Simulation summary

[r²SCAN] orthorhombic MgPtPdAu in Pmmm, no. 47: near-Fermi-level density of states (DOS, window half-width ≈ 0.4 eV) = 0.537 states/eV per atom
[r2SCAN+SOC] trigonal Mg3RhPt2 in P-3m1, no. 164, Zn replacing Mg (next to 4 Pt and 4 Rh), 1 in 24: near-Fermi-level density of states (DOS, window half-width ≈ 0.4 eV) = 0.234 states/eV per atom